According to DFT-PBEsol, B20 OsSi has a lowest optical phonon at the zone centre (negative if imaginary) of 119.0 cm⁻¹.
At the GFN1-xTB (tight binding) level, ordered Ga0.4Al0.6As (space group R3m, no. 160) shows a bulk modulus of 63 GPa.